First-principles data

MnNiSe2 (P-4m2); rev-vdW-DF2; volume: 18.3 Å³ per atom
InCrFBrCl (Pmmm), 1 + 1 superlattice; DFT-HSE06; largest spin moment on one atom: 3.696 μB
PdAgAuSe (C2/m), 2 + 2 superlattice; DFT-r2SCAN; energy of formation: -0.07 eV per atom
Fe2CoPt2Ni (P4mm); DFT-r2SCAN; volume: 12.9 Å³ per atom